a photovoltaic cell's simulation (drift-diffusion, with HSE06's gap and AMSET on r²SCAN's bands) predicts that BaCdPF (P4/nmm) has a photovoltaic efficiency η in sunlight of 6.9 %, a fill factor under solar illumination of 78 %, a short-circuit photocurrent normalised to incident solar power of 82 mA/W and an open-circuit voltage under solar illumination of 1.07 V.
a photovoltaic cell's simulation (drift-diffusion, with HSE06's gap and AMSET on r²SCAN's bands) gives SnP2Se6 (R3) a photovoltaic efficiency η in sunlight of 12.12 %, a fill factor under solar illumination of 75 %, a short-circuit photocurrent normalised to incident solar power of 251 mA/W and an open-circuit voltage under solar illumination of 0.64 V.
a photovoltaic cell's simulation (drift-diffusion, with HSE06's gap and AMSET on r²SCAN's bands) predicts that ScAsTe (Pnma) has a photovoltaic efficiency η in sunlight of 0 %.
a photovoltaic cell's simulation (drift-diffusion, with HSE06's gap and AMSET on r²SCAN's bands) predicts that GaAlSb2 (R3m) has a photovoltaic efficiency η in sunlight of 8.1 %, a fill factor under solar illumination of 61 %, a short-circuit photocurrent normalised to incident solar power of 444 mA/W and an open-circuit voltage under solar illumination of 0.30 V.